DFT results

Formula	Symmetry	Case	Theory	Remark	Result
Mo3Si	Pm-3n	Cr migration by the vacancy mechanism, on Mo's site, paired with a vacancy of Mo	RPBE on r2SCAN geometries	not checked against measurements	solute-vacancy binding energy (positive if they attract) 0.01 eV
HfZrO4	P21	Pd on Zr's site, an ordered alloy, with the pure elements as reservoirs	rev-vdW-DF2 with HSE06 band edges	not checked against measurements	formation energy with Fermi level in mid gap 9.73 eV; most stable charge with Fermi level in mid gap -2 e
Si-Si scission by F⁻(aq) (Si model cluster: Si(SiH3)(OH)2-SiH3)	-	2 further explicit waters, etchant at 1 mol/L, associative path	ωB97M-V/SMD//B3LYP-D4	this method missed its lab check; the change with temperature is unreliable	Gibbs energy barrier at 80 °C (largest rise from the reactants or any minimum reached first) 38.2 kJ/mol; log10 of the Eyring rate per bond in s⁻¹ (80 °C, 1 mol/L of etchant) 7.2
amorphous multicomponent oxide with In, Ga and Zn cations in a mole ratio of 2:3:1	-	O atom (bonded to 3 In; 2.57 Å from the defect) at an O vacancy (charge +2; the missing O was bonded to 1 In and 2 Ga; nearest metals Ga at 1.9 Å, In at 2.0 Å, Ga at 2.2 Å, In at 2.9 Å and Ga at 3.6 Å)	HSE06 on r2SCAN geometries	such values missed their lab check; a learned potential made the glass; includes a lasting rearrangement of the glass	quadrupole coupling C_Q of ¹⁷O 6.94 MHz
the aqueous cleavage of the Si-N bond of Si(OSiH3)2(NH2)-NHSiH3 (a cluster model of silicon oxynitride) by HF with HCl	-	3 further explicit waters, etchant at 1 mol/L, its parts already together, an alternative to the lowest path found, associative path	r2SCAN-D4/SMD//B3LYP-D4	this method missed its lab check; ωB97M-V's Si-N barriers are far below those from measured etch rates	Gibbs energy barrier at 25 °C (largest rise from the reactants or any minimum reached first) 51.7 kJ/mol
reactant complex of the gas-phase ligand exchange TaH3Cp2 + AlCl3 → TaH2Cp2Cl + AlHCl2	-	singlet	ωB97X-D3(BJ)	-	entropy at 298 K and 1 bar relative to the separated reactants -172.3 J/(mol K); Ta-Al distance (additional bond between the two reactants) 3.27 Å; Ta-Al Mayer bond order (additional bond between the two reactants) 0.26; total Hirshfeld charge on the first reactant's atoms 0.36 e
Zn on Hf's site near the interface of amorphous HfO2 on amorphous In3GaZn2O8	-	0.9 Å into the amorphous HfO2 from interface 2, at a site bonded to 8 O, Fermi level at the VBM of amorphous In3GaZn2O8, against hcp Zn and hcp Hf	HISS	one site in one model; includes a wider rearrangement of the stack; a hybrid's energy for a metal is a doubtful reference; not checked against measurements	formation energy (charge +1) 8.34 eV; formation energy (charge 0) 9.53 eV
zinc blende indium(III) phosphide	F-43m	antisite In on the P sublattice, charge +3, spin 1/2, about Cs symmetry, nucleus: In with 4 P at 2.54 to 2.58 Å, 6.51 Å from the atom with the most spin, mean of 2 alike	PBEsol on HSE06 geometries	this charge is never the stable one	net spin on the atom (in its Voronoi cell) 0.005 electrons
amorphous multicomponent oxide with In, Ga and Zn cations in a mole ratio of 1:1:2	-	O atom (bonded to 1 Ga and 3 Zn at 1.88 to 2.13 Å), defect-free, quenched sample 8	HSE06 on r2SCAN geometries	such values missed their lab check; a learned potential made the glass	quadrupole coupling C_Q of ¹⁷O -2.18 MHz
near-interfacial oxygen vacancy in the SiO2/Si(001) system	-	0.1 Å into the Si from interface 1, total charge 0, reaction: Si-Si + HCl → Si-Cl + H-Si	r2SCAN+rVV10 + transition-state theory with a kT/h prefactor	one path at one site in one model; not checked against measurements	log10 of the zero-point-corrected forward rate per second (at 125 °C) 0.3; log10 of the zero-point-corrected forward rate per second (at 400 °C) 5.7; log10 of the zero-point-corrected reverse rate per second (at 125 °C) 4.4; log10 of the zero-point-corrected reverse rate per second (at 400 °C) 8.1
H-covered Si(111)	-	reaction Cl(g) + H* → HCl(g) (abstraction by a radical) at a surface Si atom, 1.15 nm² cell	RPBE//r2SCAN+rVV10	r2SCAN+rVV10 missed its lab check on barriers; a lower path may exist; a state is metallic, and so sensitive to the k-mesh; other bonds change too; the surface has already gained unpaired spins	activation barrier (from the adsorbed state) 0.59 eV
amorphous multicomponent oxide with In, Ga and Zn cations in a mole ratio of 1:2:1	-	O atom (neighbours In at 2.07 Å (which has 5 O), In at 2.09 Å (6 O), In at 2.12 Å (6 O)), defect-free, quenched sample 6, 1 eV broadening, energy scale calibrated to ZnO's measured peak	r2SCAN with a full core hole	not checked against measurements; a learned potential made the glass	peak cross-section of the O K-edge absorption (1st of 2 peaks) 1.03 Mb; peak cross-section of the O K-edge absorption (2nd of 2 peaks) 0.72 Mb